rhombohedral CaF6Ge (space group R-3) by HSE06 hybrid DFT -> lowest zone-center optical phonon frequency (negative if imaginary) 38.29 cm^-1
tetragonal AgCoNi (space group I4mm) by EAM (force field) -> lowest zone-center optical phonon frequency (negative if imaginary) 116.6 cm^-1